* LiIO3 (P42/n): HSE06 hybrid DFT calculated band gap 5.20 eV; vs measured: LiIO3 (P63): optical gap = 4.0 eV (single crystal, approximate one-photon absorption edge)
* TlLiPo (P4/nmm, No. 129): r²SCAN + spin-orbit coupling valence spin splitting 0.00 meV, valence spin splitting coefficient α 0.00 eV Å, conduction spin splitting 0.00 meV, conduction spin splitting coefficient α 0.00 eV Å
* TlSbBr4 (C2/c, No. 15): r²SCAN+rVV10 electrons per atom (filled shells, Br 4p) 5.3, band centre from the valence band top (filled shells, Br 4p) -1.78 eV
* Ga8RuY2 (P4/mmm, No. 123): r2SCAN meta-GGA absorption of a small sphere in water (400 to 700 nm) 12 μm²/μm³, absorption of a small sphere in water (700 to 1350 nm) 4.0 μm²/μm³
* C10H4N2S4 (P2_1/c, No. 14): r²SCAN+rVV10 shifted to the HSE06 gap refractive index at 589 nm (at 10° from a) 1.80, refractive index at 589 nm (at 33° from c) 2.29, refractive index at 589 nm (along b) 2.47
* CaSr2Ba2 (Immm, No. 71): r2SCAN meta-GGA mean Bader charge (Ba) 0.21 e, mean Bader charge (Sr) -0.03 e, mean Bader charge (Ca) -0.37 e
* VO9H4P2 (P4/ncc, No. 130): r²SCAN+U largest spin moment within a sphere 0.73 μB, best other order less best altermagnet -0.3 meV per magnetic atom
* MnAgKBr4 (P2_1/m, No. 11): HSE06 hybrid DFT calculated least direct gap 3.88 eV